{"compound": "Mg2LaPt2", "space_group": "P2/m", "method": "r2SCAN", "DOS within ~0.4 eV of E_F [states/eV per atom]": 0.499}